r2SCAN+U predicts that Ti₃Ni₃₄O₄₀ (#139) (remark: without scattering by spins) has a κl,avg (300 K, isotopically pure, BTE, r²SCAN+U) of 15.70 W m-1 K-1.
r2SCAN+U predicts that MnNi₁₈O₂₀ (#139) (remark: without scattering by spins) has a κl,avg (300 K, isotopically pure, BTE, r²SCAN+U) of 18.97 W m-1 K-1.